Computed values

SrTeO3 (P21/c), (10-1)-oriented surface, outermost layer O, subsurface O and O by r²SCAN -> surface energy 0.41 J/m2
Sc2MgZn3 (P-3m1), (10-10) surface, ending in half a plane of MgZn over ScZn by r²SCAN -> surface energy 1.43 J/m2
NiCo3Y2 (R-3m), (01-12)-oriented surface, outermost layer a half-occupied layer of CoNi, subsurface Y by r²SCAN -> surface energy 1.77 J/m2
ordered Hg0.75Zn0.25S (P-43m), (110)-oriented surface, outermost layer a half-occupied layer of Hg, subsurface S by r2SCAN+rVV10 -> surface energy 0.54 J/m2
MoTaC (P4/nmm), (001)-oriented surface, outermost layer TaC, subsurface Mo by r²SCAN -> surface energy 2.17 J/m2
Sn3BiAs4 (Cmmm), (110) surface, ending in half a plane of SnBi over 2 As by r2SCAN+rVV10 -> surface energy 0.65 J/m2
BeHg2Te3 (Cmc21), (100)-oriented surface, outermost layer Hg, subsurface Te by r2SCAN+rVV10 -> surface energy 0.25 J/m2
MnZr6Ge2 (P-62m), (10-10)-oriented surface, outermost layer Zr, subsurface Ge by r²SCAN -> surface energy 1.72 J/m2
PtYAs (P63/mmc), (10-10)-oriented surface, outermost layer 0.5 Y (out of 2 Y), subsurface Pt (out of PtAs), As (out of PtAs), 1.5 Y (out of 2 Y) and PtAs by r²SCAN -> surface energy 1.46 J/m2
Rh2HoSi2 (I4/mmm), (001)-oriented surface, outermost layer a half-occupied layer of Ho, subsurface Si by r²SCAN -> surface energy 1.78 J/m2
Al2Nb3C (P4132), (100)-oriented surface, outermost layer Nb, subsurface Al by r²SCAN -> surface energy 2.77 J/m2
CuCa2F8 (C2/m), (20-1)-oriented surface, outermost layer F, subsurface F and Ca by r²SCAN (remark: The electron affinity lies outside the usual range, so it may be wrong) -> surface energy 0.34 J/m2